First-principles data

PBE0-D3(BJ)/SMD//B3LYP-D4 with 12 explicit outer waters run on complexation equilibrium [Cd(H2O)7]²⁺ + H3SiO4⁻ ⇌ [Cd(H3SiO4)(H2O)5]⁺ + 2 H2O in water, ligand, in any protonation state: silicate (remark: the same calculation in ωB97M-V/SMD missed its lab check; the method's mean absolute error on like measurements is 2.2 log units) finished: log₁₀ K_bind (25 °C) = 5.0
rev-vdW-DF2 run on CH3C(C)C adsorbed on Ru(10-15) (remark: this method missed its lab check) finished: formation energy ΔEf with respect to gaseous CH4 and H2 = 3.38 eV
r²SCAN run on N-doped 3C-SiC (F-43m) with 6.25% of the C sites substituted (3.0×10²¹ cm⁻³), periodic array of neutral dopants, at the undoped r2SCAN lattice, no spin-orbit coupling (remark: not checked against measurements) finished: rms electron–defect scattering matrix element of the dopant multiplied by supercell volume Ω, for q = 1.44 Å⁻¹ at 0.00 eV from the conduction band edge = 34 eV Å³
r2SCAN+rVV10//rev-vdW-DF2 run on H abstraction from adsorbed cyclopentadiene by the Mo(110) surface to form Cp(ads) and H(ads) (remark: the same calculation in rev-vdW-DF2 missed its lab check) finished: forward barrier Ea,fwd, referenced to the adsorbed reactant = 0.25 eV, ETS − E(gas-phase reactant) = -2.56 eV
r2SCAN+rVV10 run on clean W(110) surface, TaCl5 adsorbed, 1.13 nm² cell finished: change in surface dipole moment per simulation cell upon adsorption (positive when its positive end faces outward) = -0.31 e Å, adsorbate-induced work function shift = 0.49 eV, zero-point energy correction to the adsorption energy = 0.00 eV, adsorption entropy ΔS_ads at 250 °C and 1 bar, harmonic approximation = -186 J/(mol K)
transition-state theory on HSE06-D3(BJ)//r2SCAN+rVV10 run on amorphous SiO2 with 4.1 OH per nm², reaction O-H* + O-GaMe2* → (O)2GaMe* + CH4 (later ligand exchange; following O-H* + GaMe3 → O-GaMe2* + CH4; the grafted Ga is bonded to one O and one OH of the surface), 1.45 nm² cell (remark: r2SCAN+rVV10 missed its lab check on barriers; one patch of a glass that a learned potential made) finished: log10 k (k in s⁻¹) at 100 °C = -3.1, log10 k (k in s⁻¹) at 200 °C = 0.2, log10 k (k in s⁻¹) at 300 °C = 2.5, log10 k (k in s⁻¹) at 400 °C = 4.0
ωB97X-D3(BJ) run on gaseous In(OH)2, name: dihydroxoindium finished: charge on the In atom from Hirshfeld population analysis (HPA) = 0.56 e, sum of the O and H Hirshfeld charges in each hydroxo ligand = -0.28 e, Hirshfeld spin population on the In atom = 0.66, sum of the O and H Hirshfeld spin populations in each hydroxo ligand = 0.17
r2SCAN+rVV10 run on hydroxylated α-Al2O3(0001) surface with 15.3 bridging OH groups per nm², loss peak (mostly the O-H stretch of weakly hydrogen-bonded OH bonded to two Al) in the infrared difference spectrum (after less before, reacting groups only, field normal to the surface, 20 cm-1 line width) of the step O-H* + O-HfCl3* → (O)2HfCl2* + HCl (earlier: HfCl4 binds at O-H and loses Cl as HCl), 1.4 nm² cell (remark: not checked against measurements; the product may have lower forms) finished: equivalent single-line IR intensity of the bleach (peak-height basis, per cell) = 140 km/mol
r2SCAN+rVV10 in VASP run on Al(CH3)3 on a clean Ta(110) slab, coverage 0.81 per nm², intact (remark: this method missed its lab check; counts from the monomer, though the vapour can be largely dimers; at best metastable, as a reacted form is lower in r2SCAN+rVV10) finished: adsorption energy, defined as E(adsorbate/surface) − E(surface) − E(free adsorbate) = -2.16 eV
harmonic transition-state theory on rev-vdW-DF2 run on reaction SiOCH(CH2N(CH3)2)(CH3)* → dmap* + Si* on Ni-terminated δ-Ni2Si(100) (axes b < a < c), dmap: 1-dimethylamino-2-propoxide (remark: this method missed its lab check on barriers; the surface itself rearranges; the saddle has no imaginary mode on a rigid slab) finished: log10 of the backward rate constant in site⁻¹ s⁻¹ at 300 °C and unit coverages = 6.2
r2SCAN ΔSCF run on diamond cubic Si in Fd-3m, Al on Si's site next to C on Si's site, charge -1, atom: C with 3 Si at 1.97 Å and 1 Al at 2.09 Å, part of the defect (remark: such values missed their lab check; one k-point can split like atoms by about 0.3 eV) finished: ΔEB(C 1s) relative to C_Si (q = 0) = -0.90 eV, initial-state term of ΔEB(C 1s) (reference: C on the Si site, defect charge 0) = -0.98 eV, final-state contribution to the C 1s core-level shift relative to C on the Si site in charge state 0 = 0.08 eV
rev-vdW-DF2 run on the reaction Si(CH3)(OC(CF3)(CHC(CF3)(O)))* → SiOC(CF3)(CHC(CF3)(O))* + CH3* on Cu(111) (remark: this method missed its lab check) finished: forward barrier Ea,fwd, referenced to the adsorbed reactant = 1.63 eV
HSE06 + Boltzmann transport with a constant mean free path run on AlLa3C in Pm-3m, No. 221, r2SCAN structure (remark: not checked against measurements) finished: [ρ(B) − ρ(0)]/ρ(0) (orbital, B ⊥ J, mean of three axes, Bλ = 100 T nm) = 5.6 %, [ρ(B) − ρ(0)]/ρ(0) (orbital, B ⊥ J, mean of three axes, Bλ = 1000 T nm) = 110 %, orbital Δρ/ρ (B ∥ I, three-axis average, Bℓ = 100 T nm) = 3.0 %, orbital Δρ/ρ (B ∥ I, three-axis average, Bℓ = 1000 T nm) = 23 %
r²SCAN run on a-InGaZnO (In:Ga:Zn = 10:1:1), In atom (bonded to 6 O; 2.84 Å from the defect) at interstitial H (charge -1; as a hydroxyl; nearest metals In at 2.6 Å, Ga at 2.7 Å, In at 2.7 Å, In at 2.7 Å and In at 2.8 Å) (remark: not checked against measurements; a learned potential made the glass; it may ionize in a larger cell; metals trap two of the electrons, and in HSE06 such forms are almost never as stable as charge +1; without the cell's charged background, about 0.2 eV higher per unit of positive charge; with the core hole its sign may differ) finished: In 1s binding energy shift in the initial-state approximation, relative to the In mean in the pristine film = -0.39 eV, In 1s BE shift (initial state only, same atom, defective minus pristine) = -0.03 eV
RPBE run on Ir adatom on fcc Ir(311), in a larger cell of 165 sites, ideal cut (remark: the same calculation in r2SCAN missed its lab check) finished: migration energy along [0-11] = 0.95 eV, energy barrier to migration at right angles to [0-11] = 1.50 eV
rev-vdW-DF2//r2SCAN+rVV10 run on amorphous Si3N4 with 4.3 NH2 and 4.3 NH per nm², reaction C7H5O2* + H* → PhCOOH at a full inhibitor layer of benzoic acid (bound by PhCOOH + NH2* → C7H5O2* + NH3; 4.3 per nm²), 1.16 nm² cell (remark: r2SCAN+rVV10 missed its lab check on layers' densities and losses; its edge-sharing tetrahedra may be unusually reactive; one patch of a glass that a learned potential made; the saddle may be that of another motion; the slab has a lower form) finished: activation energy barrier = 2.26 eV